Computed values

* Na<sub>6</sub>Fe<sub>2</sub>O<sub>5</sub> (Cm, No. 8): PBEsol (remark: doubtful) hole mass (harmonic mean over directions) 2.873 m_e
* ilmenite-type ZnSiO<sub>3</sub> (R-3, No. 148), +2.4% uniaxial strain along [0001]: r2SCAN (remark: doubtful) hole mass (harmonic mean over directions) 2.594 m_e
* Zr<sub>2</sub>Pt<sub>3</sub>SSe<sub>9</sub> (Cm, No. 8): rev-vdW-DF2 (remark: doubtful: the gap is so narrow that the bands may be inverted) hole mass (harmonic mean over directions) 0.633 m_e
* NaLiV2S4 (P-3m1), on the lattice of NaLiTa2S4: PBEsol (remark: doubtful: the gap is so narrow that the bands may be inverted) hole mass (harmonic mean over directions) 1.060 m_e
* C<sub>9</sub>H<sub>5</sub>N (P-1, No. 2), at 2 GPa: r2SCAN+D4 hole mass (harmonic mean over directions) 2.932 m_e
* SnSeO (P3<sub>1</sub>, No. 144): r2SCAN hole mass (harmonic mean over directions) 1.368 m_e
* ordered Ga<sub>0.4</sub>Al<sub>0.6</sub>N (Imm2, No. 44), +2.25% shear strain between [001] and [100]: r2SCAN (remark: doubtful) hole mass (harmonic mean over directions) 0.631 m_e
* CaGeTe2 (Imma): r2SCAN hole mass (harmonic mean over directions) 0.103 m_e, energy relative to the R-3m order -7.461 meV/atom
* Li2RaGeSe4 (I-42m): r2SCAN hole mass (harmonic mean over directions) 0.853 m_e
* Cs<sub>2</sub>PbHgCl<sub>6</sub> (Fm-3m, No. 225): LDA hole mass (harmonic mean over directions) 0.477 m_e
* Ag<sub>2</sub>ZrWO<sub>6</sub> (R3, No. 146): r2SCAN (remark: doubtful) hole mass (harmonic mean over directions) 2.951 m_e
* ordered In<sub>0.4</sub>Ga<sub>0.6</sub>P<sub>0.8</sub>As<sub>0.2</sub> (Cm, No. 8), at 4 GPa: PBEsol hole mass (harmonic mean over directions) 0.184 m_e
* CaZn<sub>3</sub>O<sub>4</sub> (Cm, No. 8): PBEsol (remark: doubtful) hole mass (harmonic mean over directions) 0.776 m_e
* C22H24S2 (P-1), at 1 GPa: r2SCAN+D3(BJ) (remark: doubtful) hole mass (harmonic mean over directions) 2.357 m_e
* Sc<sub>3</sub>GaAl<sub>2</sub>N<sub>6</sub> (Cm, No. 8), -1.6% uniaxial strain along [001]: r2SCAN hole mass (harmonic mean over directions) 0.616 m_e, energy relative to the unstrained cell 2.653 meV/atom, uniaxial stress, positive in tension -4.115 GPa
* Zn<sub>3</sub>Bi<sub>2</sub>S<sub>2</sub>Cl<sub>8</sub> (C2/m, No. 12): r2SCAN+D4 hole mass (harmonic mean over directions) 1.557 m_e
* ScF<sub>3</sub> (P6<sub>3</sub>/mmc, No. 194): SCAN hole mass (harmonic mean over directions) 2.194 m_e
* Pb<sub>4</sub>Sn<sub>3</sub>Te<sub>7</sub> (R3m, No. 160): PBEsol (remark: doubtful: the gap is so narrow that the bands may be inverted) hole mass (harmonic mean over directions) 0.063 m_e
* Ba<sub>3</sub>ZnAs<sub>2</sub>O (P4/mmm, No. 123): MS-B86bl hole mass (harmonic mean over directions) 0.355 m_e
* C2I4O2Pt2 (C2/c): HSE06+D3(BJ) (remark: doubtful) hole mass (harmonic mean over directions) 1.827 m_e
* beta-Ge3N4 (P63/m), +3.6% shear strain between [1-100] and [11-20]: MS0 (remark: doubtful) hole mass (harmonic mean over directions) 5.994 m_e
* C<sub>5</sub>H<sub>9</sub>Cl<sub>4</sub>Hg<sub>2</sub>NO<sub>2</sub> (P1, No. 1): r2SCAN+rVV10 (remark: doubtful) hole mass (harmonic mean over directions) 7.886 m_e
* MgGa2Se2S2 (C2), on the lattice of MgAl2Se2S2: HSE06 (remark: doubtful) hole mass (harmonic mean over directions) 0.607 m_e
* TiSiC<sub>2</sub> (P6<sub>3</sub>mc, No. 186), +1.5% uniaxial strain along [11-20]: r2SCAN hole mass (harmonic mean over directions) 1.498 m_e, energy relative to the unstrained cell 2.395 meV/atom, uniaxial stress, positive in tension 4.379 GPa